Computed values

With LC-ωPBE-D3(BJ)/SMD//B3LYP-D4, we obtain for hydrolysis of the Si–Ge bond in the SiGe cluster model Si(OH)₃-Ge(GeH₃)₃ by H2O in aqueous solution (associative reaction in pure water with 3 more waters included explicitly) (remark: this method missed its lab check) a Gibbs energy of the third intermediate relative to the separated reactants (with the bond broken and a new group on the center, 25 °C) of 56.0 kJ/mol, a Gibbs energy of the fourth transition state relative to the separated reactants (H transfer, 25 °C) of 54.4 kJ/mol and a Gibbs energy of the product complex relative to the separated reactants (25 °C) of -72.8 kJ/mol. With optB88-vdW//rev-vdW-DF2, we obtain for CH₃C* → CH₂C* + H* on Al/Cu-terminated η2-CuAl(001) (axes b < c < a) (remark: not checked against measurements) a reaction energy (each species adsorbed separately) of 0.31 eV. Calculations on the reaction La(acnac)3* + 3 H* (on O) → La vacancy holding 3 H + La(acnac)3(g) (acnac = 4-iminopent-2-en-2-olate) at a top La atom (originally bonded to 6 O) on clean (0001)-oriented surface of La₂O₃ in the hexagonal phase (cell area 1.20 nm²) with rev-vdW-DF2//r2SCAN+rVV10 (remark: not checked against measurements; a state may be metastable; crowded by its periodic images) yield a desorption energy of the etch product of 3.19 eV. With r2SCAN on HSE06 geometries, we obtain for C incorporated on the O sublattice adjacent to Mg incorporated on the Hf sublattice in monoclinic HfO₂ (charge +1, spin 1/2, on the O site with 3 Hf at a mean 2.08 Å, about C1 symmetry, nucleus: O with 4 Hf at 2.12 to 2.27 Å and 1 O at 2.42 Å, 2.47 Å from the atom with the most spin) a quadrupole coupling eQVzz/h of ¹⁷O of -0.96 MHz and a net spin on the atom (in its Voronoi cell) of 0.022 electrons. With binary-encounter-Bethe (BEB) theory on G0W0 levels//ωB97X-D3(BJ), we obtain for gaseous SnCl2(NH3) (name: amminedichlorotin) (remark: not checked against measurements) a total electron-impact ionization cross section at 70 eV of 15.0 Å², a total electron-impact ionization cross section at 100 eV of 14.0 Å², a total electron-impact ionization cross section at 200 eV of 10.6 Å², a total electron-impact ionization cross section at 500 eV of 5.96 Å² and a total electron-impact ionization cross section at 1000 eV of 3.55 Å². With HSE06 on r2SCAN geometries, we obtain for a Zn atom (bonded to 5 O at 1.94 to 2.41 Å) in non-crystalline In–Ga–Zn oxide with [In]:[Ga]:[Zn] = 4:1:1 (defect-free, melt-quenched sample 5) (remark: such values missed their lab check; a learned potential made the glass) a quadrupole coupling C_Q of ⁶⁷Zn of -14.1 MHz. With DD-r2SCAN, we obtain for Sr incorporated on the La sublattice in rhombohedral LaAlO₃ (energetically preferred configuration in each charge state) (remark: rough, as the host's stress is far from linear; not checked against measurements) a relaxation volume (charge 0) of 0.7 Å³. Calculations on a Ga atom (bonded to 4 O at 1.83 to 1.87 Å) (the lower in coupling of 2 such) in amorphous Ga-Zn oxide (Ga:Zn = 2:1) (defect-free, quenched sample 5) with r²SCAN (remark: such values missed their lab check; a learned potential made the glass) yield a quadrupole coupling C_Q of ⁷¹Ga of -12.8 MHz and a field-gradient asymmetry η of 0.66. Calculations on a single Ir adatom on graphene under 1.5% of biaxial tension with rev-vdW-DF2 (remark: the same calculation in r2SCAN+rVV10 missed its lab check on metal adatoms) yield an adsorption energy from the free atom (negative if bound) of -1.635 eV. With rev-vdW-DF2, we obtain for the reaction Ru(CH2CHCHCH2)(PhEt)* → Ru(CH2CHCHCH2)* + PhEt* on Ru(0001) precovered with 0.6 PhEt per nm² (1.59 nm² cell, PhEt: ethylbenzene) (remark: this method missed its lab check on clean surfaces' barriers; the top lies below the separated reactants or products) an energy of the transition state relative to the gas-phase reactant of -3.18 eV. With optB86b-vdW on r2SCAN geometries, we obtain for vacancy-assisted Y migration in cubic NiAl in Pm3̄m, cubic (Y_Ni + V_Ni start, lowest-energy pair with Y on the Al site, rich limits from the elemental phases or spontaneous vacancy formation, competing phases ignored) (remark: the same calculation in r2SCAN missed its lab check; may not be converged with the cell's size; an upper bound; diffusion in real samples may be far faster) an activation energy of diffusion with equilibrium vacancies (Ni-rich) of 3.07 eV and an activation energy of diffusion with equilibrium vacancies (Al-rich) of 2.01 eV. Calculations on an O atom (bonded to 1 Ga and 2 Zn; 3.17 Å from the defect) at an O vacancy with one H 2.1 Å away (charge -1; as H on metal; the missing O was bonded to 3 Ga; the metals nearest to the vacant site are Ga at 1.5 Å, Ga at 1.6 Å, Ga at 2.1 Å, Ga at 3.2 Å and Zn at 3.3 Å) in amorphous Ga-Zn oxide (Ga:Zn = 5:1) with HSE06 on r2SCAN geometries (remark: such values missed their lab check; a learned potential made the glass; metals trap two of the electrons) yield a quadrupole coupling C_Q of ¹⁷O of 5.27 MHz. Calculations on a Hf atom (bonded to H, 3 N and C, and to 2 Si of the surface) of intact adsorbed HfCp(NMe2)3 on bare C54-TiSi2(001) (coverage 0.64 per nm²) with r2SCAN ΔSCF on r2SCAN+rVV10 geometries (remark: its lab check passed, but had no case like this; the thin slab distorts; the surface is metastable, as it has a lower form; partly dissociated, with a bond stretched by over 18%; its calibration, in a metal, may not carry over; at best metastable, as a reacted form is lower; less sure for a transition metal in a compound) yield a core-level Hf 4f7/2 binding energy (from the Fermi level, calibrated to one measured line) of 15.27 eV. With HSE06, we obtain for Hg incorporated on the Al sublattice in wurtzite AlN (charge +1, spin 1, about Cs symmetry, nucleus: Al with 4 N at 1.87 to 1.89 Å, 1.89 Å from the atom with the most spin, mean of 2 alike) (remark: the isotropic part lacks core polarization) an isotropic ²⁷Al hyperfine coupling a of -12.2 MHz and an axial ²⁷Al hyperfine coupling b (A∥ = a + 2b) of 0.42 MHz. Calculations on indium as a solute on the (110) face of cubic W in Im3̄m, cubic (unreconstructed vicinal (5 4 1̄) surface, steps along [11̄1], terrace width 11.6 Å, one In per 8.2 Å of step length, In adatom at a terrace site) with PBEsol (remark: converged only to about 0.04 eV) yield a change in the work function from the clean surface's of -0.23 eV. Calculations on gaseous Ta(NH2)5 (name: pentaamidotantalum) with binary-encounter-Bethe (BEB) theory on G0W0 levels//ωB97X-D3(BJ) (remark: not checked against measurements) yield a total electron-impact ionization cross section at 70 eV of 20.7 Å², a total electron-impact ionization cross section at 100 eV of 20.1 Å², a total electron-impact ionization cross section at 200 eV of 16.0 Å², a total electron-impact ionization cross section at 500 eV of 9.44 Å² and a total electron-impact ionization cross section at 1000 eV of 5.73 Å².